Calculated properties

formula & space group & theory & energy width of the hyperbolic regime [eV] & C* & CIE L* & red–green coordinate a* & colour coordinate b* & lowest principal plasma energy [eV] \\
\hline
Y4AuGa12 & Im-3m & r2SCAN & 0.00 & 1 & 85.6 & -1 & 0.0 & 4.08 \\
FeB-type HfB & - & r2SCAN & 0.00 & 1 & 71 & 0.00 & 1 & 3.86 \\